DFT results

Q: What does GGA-PBEsol give for a neutral P vacancy defect (Vac_P) (site 1 of 2) in Al5P3Sb2 [I-4m2, #119] (30-atom cell, from the pure elements)?
A: The formation energy is 3.85 eV.

Task: estimate the GGA-PBEsol result for a neutral Ge vacancy defect (Vac_Ge) (next to 2 Ge and 2 Sn) in Si3Ge2Sn [Imm2, #44] (30-atom cell, from the pure elements).
Answer: formation energy 1.25 eV

Q: What does PET-OMat-S (machine-learned potential) give for a neutral Co antisite on the vanadium site (Co_V) in LiMgPdSn-type VFeCoSi (32-atom cell, from the pure elements)?
A: The formation energy is 0.94 eV.

Task: estimate the r²SCAN result for a neutral Au vacancy defect (Vac_Au) (site 1 of 2) in epsilon-Au3In (32-atom cell, Au-rich) (remark: doubtful: it includes the strain energy of another functional's geometry).
Answer: formation energy 0.07 eV

Q: What does GGA-PBE give for a neutral Pt vacancy defect (Vac_Pt) in Li2PtH4 [I4/mmm, #139] (28-atom cell, from the pure elements) (remark: doubtful: it includes the strain energy of another functional's geometry)?
A: The formation energy is 2.65 eV.

Q: What does GGA-PBE give for a neutral N vacancy defect (Vac_N) (site 1 of 4) in InAl3N4 [Cm, #8] (32-atom cell, from the pure elements) (remark: doubtful: it includes the strain energy of another functional's geometry)?
A: The formation energy is 2.82 eV.

Q: What does r²SCAN give for a neutral Ge antisite on the Si site (Ge_Si) (next to 5 Ge, 2 Mo and 3 W) in WMoGe2Si2 [Cm, #8] (36-atom cell, from the pure elements) (remark: doubtful: it includes the strain energy of another functional's geometry)?
A: The formation energy is 0.52 eV.

Q: What does GGA-PBE give for a neutral Se vacancy defect (Vac_Se) in Zn3S2Se [R3m, #160] (24-atom cell, from the pure elements) (remark: doubtful: it includes the strain energy of another functional's geometry)?
A: The formation energy is 2.82 eV.

Task: estimate the MACE-MPA-0 (machine-learned potential) result for a neutral S vacancy defect (Vac_S) (next to 3 In) in InGaS2 [R3m, #160] (28-atom cell, from the pure elements) (remark: doubtful: it includes the strain energy of another functional's geometry).
Answer: formation energy 1.49 eV

Task: estimate the revPBE result for a neutral Pt vacancy defect (Vac_Pt) in a sheet of platinum disulphide (36-atom cell, Pt-rich).
Answer: formation energy 4.78 eV

Task: estimate the WC result for a neutral Ga vacancy defect (Vac_Ga) (next to 4 P) in Ga4P3As [Amm2, #38] (32-atom cell, from the pure elements) (remark: doubtful: it includes the strain energy of another functional's geometry).
Answer: formation energy 4.28 eV

Task: estimate the GGA-PBEsol result for a neutral K vacancy defect (Vac_K) in rock-salt potassium iodide (32-atom cell, K-rich).
Answer: formation energy 4.29 eV

Task: estimate the revPBE result for a neutral Mg vacancy defect (Vac_Mg) (site 3 of 3) in Mg7Al [P-6m2, #187] (48-atom cell, Al-rich) (remark: doubtful).
Answer: formation energy 0.69 eV

Q: What does r²SCAN give for a neutral O self-interstitial (O_i) in anatase titanium(IV) oxide [I41/amd, #141] (30-atom cell, O-rich) (remark: doubtful: it includes the strain energy of another functional's geometry)?
A: The formation energy is 1.40 eV.

Q: What does PET-OMat-S (machine-learned potential) give for a neutral Nb antisite on the Al site (Nb_Al) (site 5 of 6) in TiTa2NbAl12 [Pmmm, #47] (32-atom cell, from the pure elements)?
A: The formation energy is 0.97 eV.

Q: What does GGA-PBEsol give for a neutral Zr vacancy defect (Vac_Zr) in Hf3ZrN4 [Cmmm, #65] (under +0.75% of biaxial strain in the (001) plane ({110} on the underlying cubic axes), 32-atom cell, from the pure elements)?
A: The formation energy is 2.74 eV.

Q: What does GGA-PBEsol give for a neutral Al vacancy defect (Vac_Al) (site 1 of 2) in InGa3Al2Sb6 [P3m1, #156] (36-atom cell, from the pure elements) (remark: doubtful)?
A: The formation energy is 2.14 eV.

Q: What does GGA-PBEsol give for a neutral Au vacancy in L12 Cu3Au [Pm-3m] (32-atom cell, Au-rich) (remark: doubtful)?
A: The formation energy is 1.65 eV.

Q: What does GGA-PBEsol give for a neutral Ga-on-Al antisite (site 1 of 2) in GaAl2BN4 [Fmm2] (32-atom cell, from the pure elements) (remark: doubtful: it includes the strain energy of another functional's geometry)?
A: The formation energy is 1.80 eV.

Q: What does LDA give for a neutral Mo vacancy defect (Vac_Mo) (site 3 of 4) in TiMo2SiC4 [P3m1, #156] (48-atom cell, from the pure elements) (remark: doubtful: it includes the strain energy of another functional's geometry)?
A: The formation energy is 2.77 eV.

Q: What does r²SCAN+D3(BJ) give for a neutral S antisite on the Se site (S_Se) in In2SeS [Pmn21, #31] (32-atom cell, from the pure elements) (remark: doubtful: it includes the strain energy of another functional's geometry)?
A: The formation energy is -0.25 eV.

Task: estimate the PET-MAD-S 1.6 (machine-learned potential) result for a neutral Ge vacancy (site 1 of 7) in Ge7Si [P3m1] (32-atom cell, Si-rich).
Answer: formation energy 2.79 eV

Q: What does SevenNet-0 (machine-learned potential) give for a neutral S vacancy defect (Vac_S) in Ga2S2Te [I41md, #109] (30-atom cell, from the pure elements)?
A: The formation energy is 1.89 eV.

Task: estimate the r²SCAN result for a neutral K vacancy defect (Vac_K) (12-fold site) in K3NbO8 [I-42m, #121] (24-atom cell, from the pure elements).
Answer: formation energy 4.53 eV